Calculations on AlIn$_{2}$N$_{3}$ in Cmcm with rev-vdW-DF2 yield a volumetric mass density of 6.158 g/cm3, a ⟨d$_{NN}$⟩ of 2.008 Å, a lattice constant a of 3.563 Å, a cell length b of 18.77 Å, a c-axis length of 4.816 Å and an average distance from the In site to its 3 nearest neighbors of 2.137 Å.